Relaxed structures from a DFT study of atomic Cl adsorbed on Si-terminated tetragonal WSi2(112) precovered with 9.6 CO per nm²

They can include metastable forms and reference structures, such as a clean host or a free molecule. Learned potentials proposed many of the starting structures, and made any amorphous part.

A slab (C12ClO12Si60W24), relaxed in rev-vdW-DF2 with the first 48 atoms held:
109
Lattice="12.8777 0 0 -3.2607 9.6582 0 0 0 25" pbc="T T F"
Si 3.079 3.092 6
Si 9.518 3.092 6
Si -0.154 6.311 6
Si 6.285 6.311 6
Si 3.051 9.531 6
Si 9.49 9.531 6
Si 5.51 2.3 6.67
Si 11.949 2.3 6.67
Si 2.276 5.519 6.67
Si 8.715 5.519 6.67
Si -0.957 8.739 6.67
Si 5.482 8.739 6.67
W 1.479 1.485 7.322
W 7.918 1.485 7.322
W 4.685 4.705 7.322
W 11.124 4.705 7.322
W 1.451 7.924 7.322
W 7.89 7.924 7.322
Si 3.887 0.671 7.973
Si 10.326 0.671 7.973
Si 0.654 3.89 7.973
Si 7.093 3.89 7.973
Si 3.86 7.109 7.973
Si 10.299 7.109 7.973
Si 3.085 3.098 8.643
Si 9.524 3.098 8.643
Si -0.148 6.317 8.643
Si 6.29 6.317 8.643
Si 3.057 9.537 8.643
Si 9.496 9.537 8.643
W 5.493 2.283 9.294
W 11.932 2.283 9.294
W 2.26 5.503 9.294
W 8.699 5.503 9.294
W -0.973 8.722 9.294
W 5.465 8.722 9.294
Si 1.462 1.468 9.946
Si 7.901 1.468 9.946
Si 4.668 4.688 9.946
Si 11.107 4.688 9.946
Si 1.435 7.907 9.946
Si 7.874 7.907 9.946
Si 3.893 0.676 10.616
Si 10.332 0.676 10.616
Si 0.66 3.896 10.616
Si 7.099 3.896 10.616
Si 3.866 7.115 10.616
Si 10.304 7.115 10.616
W 9.503 9.542 11.244
W 3.104 3.082 11.339
W 9.471 3.068 11.347
W -0.16 6.308 11.306
W 6.306 6.316 11.324
W 3.016 9.509 11.329
Si 8.801 5.452 11.825
Si 5.488 2.263 11.878
Si -0.98 8.677 11.917
Si 5.428 8.73 11.933
Si 2.257 5.522 11.965
Si 11.911 2.26 12.07
Si 7.968 8.153 12.521
Si 1.409 1.528 12.559
Si 4.702 4.756 12.575
Si 7.876 1.512 12.719
Si 11.141 4.714 12.693
Si 1.43 7.904 12.698
W 0.707 3.955 13.177
W 3.838 0.638 13.337
W 10.233 0.693 13.296
W 10.294 7.072 13.257
W 7.076 3.897 13.368
W 3.897 7.109 13.381
Si 7.748 6.261 13.829
Si 6.343 0.008 13.863
Si 2.916 2.986 13.931
Si 9.705 3.175 13.921
Si -0.241 6.283 13.918
Si -1.833 9.254 14.289
Si 5.206 2.584 14.431
Si 6.152 8.023 14.39
Si 2.37 5.384 14.691
Si 12.217 0.723 14.828
Si 5.375 5.524 14.931
C 9.305 0.858 15.065
C 4.099 0.006 15.209
C 10.022 6.615 15.196
Si -0.117 2.973 15.3
C 7.667 3.75 15.287
C 3.561 7.745 15.268
C 0.916 6.311 15.595
C 10.907 3.414 15.777
C 3.79 4.884 16.042
O 8.796 0.941 16.116
C 6.258 7.025 16.086
C -1.655 9.026 16.214
C 5.293 2.365 16.285
O 9.867 6.374 16.326
O 1.003 9.341 16.321
O 7.831 3.754 16.443
O 3.451 7.952 16.415
C 11.824 0.371 16.619
O 0.525 6.479 16.708
O 10.425 3.628 16.829
Cl 0.93 3.081 17.115
O 3.693 4.696 17.217
O 6.74 7.055 17.172
O -1.675 8.803 17.335
O 5.276 2.316 17.427
O 11.679 0.208 17.746

A slab (C12ClO12Si60W24), relaxed in rev-vdW-DF2 with the first 48 atoms held:
109
Lattice="12.8777 0 0 -3.2607 9.6582 0 0 0 25" pbc="T T F"
Si 3.079 3.092 6
Si 9.518 3.092 6
Si -0.154 6.311 6
Si 6.285 6.311 6
Si 3.051 9.531 6
Si 9.49 9.531 6
Si 5.51 2.3 6.67
Si 11.949 2.3 6.67
Si 2.276 5.519 6.67
Si 8.715 5.519 6.67
Si -0.957 8.739 6.67
Si 5.482 8.739 6.67
W 1.479 1.485 7.322
W 7.918 1.485 7.322
W 4.685 4.705 7.322
W 11.124 4.705 7.322
W 1.451 7.924 7.322
W 7.89 7.924 7.322
Si 3.887 0.671 7.973
Si 10.326 0.671 7.973
Si 0.654 3.89 7.973
Si 7.093 3.89 7.973
Si 3.86 7.109 7.973
Si 10.299 7.109 7.973
Si 3.085 3.098 8.643
Si 9.524 3.098 8.643
Si -0.148 6.317 8.643
Si 6.29 6.317 8.643
Si 3.057 9.537 8.643
Si 9.496 9.537 8.643
W 5.493 2.283 9.294
W 11.932 2.283 9.294
W 2.26 5.503 9.294
W 8.699 5.503 9.294
W -0.973 8.722 9.294
W 5.465 8.722 9.294
Si 1.462 1.468 9.946
Si 7.901 1.468 9.946
Si 4.668 4.688 9.946
Si 11.107 4.688 9.946
Si 1.435 7.907 9.946
Si 7.874 7.907 9.946
Si 3.893 0.676 10.616
Si 10.332 0.676 10.616
Si 0.66 3.896 10.616
Si 7.099 3.896 10.616
Si 3.866 7.115 10.616
Si 10.304 7.115 10.616
W 9.494 9.549 11.231
W 3.107 3.105 11.285
W 9.495 3.053 11.323
W -0.178 6.309 11.347
W 6.296 6.309 11.325
W 3.037 9.513 11.309
Si 8.783 5.432 11.828
Si 5.485 2.285 11.863
Si 2.241 5.503 11.921
Si 11.944 2.265 11.957
Si 5.436 8.709 11.954
Si -1.02 8.759 11.969
Si 7.892 8.145 12.409
Si 4.694 4.714 12.561
Si 7.933 1.473 12.672
Si 11.071 4.678 12.744
Si 1.426 7.922 12.703
Si 1.289 1.336 12.953
W 10.233 7.122 13.269
W 3.922 0.683 13.353
W 10.31 0.7 13.366
W 7.074 3.916 13.39
W 0.598 3.978 13.361
W 3.872 7.115 13.397
Si 2.985 2.989 13.78
Si 7.648 6.297 13.798
Si 3.088 9.554 13.821
Si -0.179 6.363 13.916
Si 9.566 3.186 13.953
Si 5.771 2.106 14.501
Si 2.59 5.199 14.556
Si 6.038 7.926 14.564
Si -1.199 8.877 14.573
Si 8.944 9.017 14.574
Si 12.087 2.221 14.715
C 0.752 0.535 14.754
Si 5.31 5.428 14.9
C 9.323 0.757 15.11
C 10.232 6.324 15.107
C 3.259 7.633 15.245
C 3.623 0.745 15.348
C 7.71 3.984 15.302
C 0.433 4.284 15.363
C -0.183 7.586 15.609
O 0.441 1.538 15.697
C 10.706 3.045 15.769
C 3.801 4.675 15.989
O 8.765 0.814 16.137
O 10.248 5.911 16.191
C 5.893 6.939 16.24
C 6.033 1.853 16.328
O 7.912 4.119 16.444
O 2.975 7.885 16.352
O 3.476 0.836 16.506
O 0.345 4.434 16.518
Cl 8.532 8.582 16.593
O 0.189 7.372 16.712
O 10.395 3.16 16.899
O 3.758 4.141 17.058
O 5.964 6.928 17.416
O 6.147 1.808 17.466

A slab (C12ClO12Si60W24), relaxed in rev-vdW-DF2 with the first 48 atoms held:
109
Lattice="12.8777 0 0 -3.2607 9.6582 0 0 0 25" pbc="T T F"
Si 3.079 3.092 6
Si 9.518 3.092 6
Si -0.154 6.311 6
Si 6.285 6.311 6
Si 3.051 9.531 6
Si 9.49 9.531 6
Si 5.51 2.3 6.67
Si 11.949 2.3 6.67
Si 2.276 5.519 6.67
Si 8.715 5.519 6.67
Si -0.957 8.739 6.67
Si 5.482 8.739 6.67
W 1.479 1.485 7.322
W 7.918 1.485 7.322
W 4.685 4.705 7.322
W 11.124 4.705 7.322
W 1.451 7.924 7.322
W 7.89 7.924 7.322
Si 3.887 0.671 7.973
Si 10.326 0.671 7.973
Si 0.654 3.89 7.973
Si 7.093 3.89 7.973
Si 3.86 7.109 7.973
Si 10.299 7.109 7.973
Si 3.085 3.098 8.643
Si 9.524 3.098 8.643
Si -0.148 6.317 8.643
Si 6.29 6.317 8.643
Si 3.057 9.537 8.643
Si 9.496 9.537 8.643
W 5.493 2.283 9.294
W 11.932 2.283 9.294
W 2.26 5.503 9.294
W 8.699 5.503 9.294
W -0.973 8.722 9.294
W 5.465 8.722 9.294
Si 1.462 1.468 9.946
Si 7.901 1.468 9.946
Si 4.668 4.688 9.946
Si 11.107 4.688 9.946
Si 1.435 7.907 9.946
Si 7.874 7.907 9.946
Si 3.893 0.676 10.616
Si 10.332 0.676 10.616
Si 0.66 3.896 10.616
Si 7.099 3.896 10.616
Si 3.866 7.115 10.616
Si 10.304 7.115 10.616
W 9.49 9.524 11.226
W 3.104 3.104 11.298
W 9.468 3.075 11.333
W -0.162 6.314 11.318
W 6.3 6.319 11.323
W 3.05 9.519 11.316
Si 8.791 5.456 11.839
Si 5.482 2.287 11.938
Si 2.249 5.513 11.945
Si 5.428 8.732 11.921
Si -0.994 8.72 12.005
Si 11.934 2.217 12.072
Si 7.95 8.162 12.516
Si 4.698 4.732 12.585
Si 1.438 7.926 12.646
Si 7.857 1.517 12.685
Si 11.141 4.697 12.672
Si 1.409 1.408 12.786
W 3.958 0.705 13.21
W 0.674 3.908 13.152
W 10.18 0.705 13.282
W 10.288 7.074 13.273
W 7.065 3.901 13.365
W 3.875 7.128 13.37
Si 7.715 6.268 13.832
Si 2.957 3.004 13.866
Si 9.665 3.205 13.898
Si -0.227 6.228 13.921
Si 3.068 9.625 13.893
Si 6.116 8.045 14.385
Si -2.332 9.264 14.422
Si 2.379 5.303 14.519
Si 5.276 2.541 14.639
Si 5.292 5.519 14.933
C 9.268 0.926 15.037
C 0.592 9.517 15.019
Si 11.918 0.808 15.051
C 10.043 6.635 15.227
Si -0.157 3.015 15.319
C 7.568 3.777 15.31
C 3.503 7.67 15.277
C 1.012 6.167 15.616
C 6.143 1.191 15.711
C 10.878 3.515 15.79
C 4.707 3.892 15.998
O 8.815 1.046 16.112
C 6.165 7.023 16.098
O 0.597 9.057 16.091
C -2.015 9.255 16.308
O 9.892 6.437 16.364
O 3.36 7.837 16.424
O 7.72 3.789 16.464
O 0.62 6.282 16.727
C 11.473 0.389 16.813
O 6.183 0.845 16.831
O 10.363 3.747 16.82
Cl 0.935 3.093 17.106
O 4.356 3.775 17.134
O 6.635 7.052 17.187
O -1.867 9.205 17.445
O 11.423 0.171 17.938

A slab (C12ClO12Si60W24), relaxed in rev-vdW-DF2 with the first 48 atoms held:
109
Lattice="12.8777 0 0 -3.2607 9.6582 0 0 0 25" pbc="T T F"
Si 3.079 3.092 6
Si 9.518 3.092 6
Si -0.154 6.311 6
Si 6.285 6.311 6
Si 3.051 9.531 6
Si 9.49 9.531 6
Si 5.51 2.3 6.67
Si 11.949 2.3 6.67
Si 2.276 5.519 6.67
Si 8.715 5.519 6.67
Si -0.957 8.739 6.67
Si 5.482 8.739 6.67
W 1.479 1.485 7.322
W 7.918 1.485 7.322
W 4.685 4.705 7.322
W 11.124 4.705 7.322
W 1.451 7.924 7.322
W 7.89 7.924 7.322
Si 3.887 0.671 7.973
Si 10.326 0.671 7.973
Si 0.654 3.89 7.973
Si 7.093 3.89 7.973
Si 3.86 7.109 7.973
Si 10.299 7.109 7.973
Si 3.085 3.098 8.643
Si 9.524 3.098 8.643
Si -0.148 6.317 8.643
Si 6.29 6.317 8.643
Si 3.057 9.537 8.643
Si 9.496 9.537 8.643
W 5.493 2.283 9.294
W 11.932 2.283 9.294
W 2.26 5.503 9.294
W 8.699 5.503 9.294
W -0.973 8.722 9.294
W 5.465 8.722 9.294
Si 1.462 1.468 9.946
Si 7.901 1.468 9.946
Si 4.668 4.688 9.946
Si 11.107 4.688 9.946
Si 1.435 7.907 9.946
Si 7.874 7.907 9.946
Si 3.893 0.676 10.616
Si 10.332 0.676 10.616
Si 0.66 3.896 10.616
Si 7.099 3.896 10.616
Si 3.866 7.115 10.616
Si 10.304 7.115 10.616
W 9.498 9.545 11.225
W 3.101 3.088 11.329
W 9.497 3.058 11.328
W -0.174 6.314 11.297
W 6.306 6.31 11.318
W 3.026 9.513 11.371
Si 8.825 5.42 11.812
Si 5.492 2.256 11.946
Si -1.011 8.699 11.94
Si 5.433 8.723 11.94
Si 2.233 5.54 11.964
Si 11.919 2.272 12.051
Si 7.959 8.154 12.49
Si 1.41 1.522 12.563
Si 4.73 4.741 12.575
Si 7.905 1.477 12.681
Si 11.185 4.773 12.725
Si 1.388 7.876 12.788
W 0.731 3.921 13.228
W 10.244 7.085 13.214
W 3.799 0.699 13.338
W 10.261 0.682 13.3
W 7.146 3.876 13.321
W 3.917 7.084 13.435
Si 7.754 6.256 13.782
Si 2.979 3.021 13.866
Si 9.749 3.17 13.876
Si 2.921 9.578 13.931
Si -0.359 6.823 14.174
Si 6.152 8.054 14.389
Si -1.72 9.17 14.424
Si 5.324 2.62 14.513
C 0.582 5.361 14.739
Si 12.324 0.646 14.761
Si 2.751 5.216 14.787
Si 5.583 5.547 14.908
C 9.757 6.914 15.147
C 9.527 0.884 15.152
C 3.497 0.83 15.34
Si -0.159 2.872 15.339
C 7.712 3.72 15.251
C 3.446 7.672 15.306
C 6.181 1.284 15.641
C 10.908 3.597 15.606
C -0.676 8.086 15.743
O 1.42 5.586 15.796
C 4.173 4.691 16.072
C 6.233 7.115 16.133
O 9.177 0.987 16.262
O 9.5 6.886 16.29
O 7.871 3.709 16.406
O 3.244 7.867 16.442
O 3.394 1.044 16.483
O 10.526 4.245 16.521
C 12.109 0.145 16.573
O 6.398 1.004 16.759
O -0.482 7.946 16.9
Cl 0.764 3.028 17.191
O 4.127 4.394 17.226
O 6.582 7.214 17.259
O 8.765 9.602 17.695

A slab (C12ClO12Si60W24), relaxed in rev-vdW-DF2 with the first 48 atoms held:
109
Lattice="12.8777 0 0 -3.2607 9.6582 0 0 0 25" pbc="T T F"
Si 3.079 3.092 6
Si 9.518 3.092 6
Si -0.154 6.311 6
Si 6.285 6.311 6
Si 3.051 9.531 6
Si 9.49 9.531 6
Si 5.51 2.3 6.67
Si 11.949 2.3 6.67
Si 2.276 5.519 6.67
Si 8.715 5.519 6.67
Si -0.957 8.739 6.67
Si 5.482 8.739 6.67
W 1.479 1.485 7.322
W 7.918 1.485 7.322
W 4.685 4.705 7.322
W 11.124 4.705 7.322
W 1.451 7.924 7.322
W 7.89 7.924 7.322
Si 3.887 0.671 7.973
Si 10.326 0.671 7.973
Si 0.654 3.89 7.973
Si 7.093 3.89 7.973
Si 3.86 7.109 7.973
Si 10.299 7.109 7.973
Si 3.085 3.098 8.643
Si 9.524 3.098 8.643
Si -0.148 6.317 8.643
Si 6.29 6.317 8.643
Si 3.057 9.537 8.643
Si 9.496 9.537 8.643
W 5.493 2.283 9.294
W 11.932 2.283 9.294
W 2.26 5.503 9.294
W 8.699 5.503 9.294
W -0.973 8.722 9.294
W 5.465 8.722 9.294
Si 1.462 1.468 9.946
Si 7.901 1.468 9.946
Si 4.668 4.688 9.946
Si 11.107 4.688 9.946
Si 1.435 7.907 9.946
Si 7.874 7.907 9.946
Si 3.893 0.676 10.616
Si 10.332 0.676 10.616
Si 0.66 3.896 10.616
Si 7.099 3.896 10.616
Si 3.866 7.115 10.616
Si 10.304 7.115 10.616
W 9.487 9.533 11.227
W 3.105 3.108 11.313
W 9.468 3.078 11.341
W -0.161 6.306 11.31
W 6.304 6.321 11.319
W 3.043 9.51 11.287
Si 8.8 5.462 11.828
Si 5.498 2.275 11.862
Si 5.422 8.731 11.924
Si 2.247 5.505 11.976
Si -0.999 8.718 12
Si 11.935 2.228 12.086
Si 7.94 8.176 12.512
Si 4.696 4.756 12.56
Si 7.845 1.518 12.709
Si 11.145 4.697 12.684
Si 1.445 7.925 12.659
Si 1.403 1.397 12.797
W 3.949 0.679 13.198
W 0.695 3.924 13.199
W 10.165 0.713 13.297
W 10.272 7.08 13.261
W 7.069 3.914 13.368
W 3.886 7.112 13.375
Si 6.333 0.012 13.835
Si 7.75 6.279 13.829
Si 2.943 2.967 13.883
Si 9.665 3.202 13.911
Si -0.245 6.286 13.899
Si 5.237 2.524 14.407
Si 6.136 8.036 14.389
Si -2.359 9.263 14.432
Si 2.369 5.358 14.688
Si 5.359 5.533 14.914
C 9.152 0.896 15.01
Si 11.898 0.83 15.069
C 0.61 9.609 15.057
C 10.099 6.61 15.212
C 3.507 7.76 15.248
C 7.579 3.777 15.309
Si -0.184 3.045 15.357
C 0.923 6.303 15.579
C 10.836 3.488 15.807
O 8.604 0.984 16.044
C 3.805 4.856 16.022
C 6.237 7.022 16.081
O 0.664 9.249 16.167
C 5.26 2.232 16.255
O 9.988 6.386 16.349
C -2.037 9.253 16.314
O 3.366 7.987 16.388
O 7.716 3.781 16.466
O 0.519 6.467 16.688
C 11.43 0.423 16.825
O 10.312 3.661 16.845
Cl 0.845 3.151 17.176
O 3.713 4.635 17.193
O 6.707 7.045 17.173
O 5.18 2.125 17.389
O -1.874 9.222 17.451
O 11.36 0.221 17.952

A slab (C12O12Si60W24), relaxed in rev-vdW-DF2 with the first 48 atoms held:
108
Lattice="12.8777 0 0 -3.2607 9.6582 0 0 0 25" pbc="T T F"
Si 3.079 3.092 6
Si 9.518 3.092 6
Si -0.154 6.311 6
Si 6.285 6.311 6
Si 3.051 9.531 6
Si 9.49 9.531 6
Si 5.51 2.3 6.67
Si 11.949 2.3 6.67
Si 2.276 5.519 6.67
Si 8.715 5.519 6.67
Si -0.957 8.739 6.67
Si 5.482 8.739 6.67
W 1.479 1.485 7.322
W 7.918 1.485 7.322
W 4.685 4.705 7.322
W 11.124 4.705 7.322
W 1.451 7.924 7.322
W 7.89 7.924 7.322
Si 3.887 0.671 7.973
Si 10.326 0.671 7.973
Si 0.654 3.89 7.973
Si 7.093 3.89 7.973
Si 3.86 7.109 7.973
Si 10.299 7.109 7.973
Si 3.085 3.098 8.643
Si 9.524 3.098 8.643
Si -0.148 6.317 8.643
Si 6.29 6.317 8.643
Si 3.057 9.537 8.643
Si 9.496 9.537 8.643
W 5.493 2.283 9.294
W 11.932 2.283 9.294
W 2.26 5.503 9.294
W 8.699 5.503 9.294
W -0.973 8.722 9.294
W 5.465 8.722 9.294
Si 1.462 1.468 9.946
Si 7.901 1.468 9.946
Si 4.668 4.688 9.946
Si 11.107 4.688 9.946
Si 1.435 7.907 9.946
Si 7.874 7.907 9.946
Si 3.893 0.676 10.616
Si 10.332 0.676 10.616
Si 0.66 3.896 10.616
Si 7.099 3.896 10.616
Si 3.866 7.115 10.616
Si 10.304 7.115 10.616
W 9.485 9.534 11.22
W 3.099 3.082 11.321
W 9.482 3.073 11.333
W -0.162 6.32 11.311
W 6.298 6.321 11.327
W 3.044 9.519 11.329
Si 8.781 5.468 11.838
Si 5.478 2.272 11.947
Si 2.251 5.525 11.923
Si -0.961 8.689 11.891
Si 5.438 8.742 11.934
Si 11.916 2.256 11.994
Si 7.955 8.154 12.509
Si 4.692 4.725 12.594
Si 1.375 1.48 12.676
Si 7.881 1.501 12.701
Si 11.123 4.745 12.687
Si 1.428 7.9 12.691
W 0.658 3.908 13.126
W 3.921 0.655 13.281
W 10.309 7.11 13.287
W 10.27 0.733 13.351
W 7.045 3.905 13.377
W 3.873 7.129 13.384
Si 2.942 3 13.901
Si 9.546 3.231 13.863
Si -0.209 6.227 13.95
Si 7.768 6.277 13.867
Si 3.092 9.636 13.899
Si -1.737 9.319 14.196
Si 6.121 8.051 14.393
Si 2.376 5.295 14.498
Si -0.626 2.5 14.695
Si 5.262 2.554 14.662
Si 5.317 5.531 14.931
C 9.316 0.955 15.082
C 0.649 9.421 15.08
Si 12.034 0.236 15.202
C 7.56 3.81 15.322
C 10.129 6.883 15.288
C 3.497 7.649 15.296
C 10.822 3.472 15.546
C 1.023 5.989 15.691
C 6.126 1.221 15.761
C 1.149 0.144 16.016
C 4.694 3.921 16.007
O 8.843 1.082 16.147
C 6.162 7.049 16.11
O 0.687 8.903 16.125
O 10.036 6.791 16.442
O 3.353 7.814 16.442
O 7.757 3.829 16.47
O 10.554 3.982 16.576
O 0.595 5.944 16.792
O 6.199 0.871 16.874
O 1.543 0.633 17.015
C 11.44 0.576 16.966
O 4.299 3.829 17.131
O 6.615 7.093 17.206
O 11.436 0.606 18.111
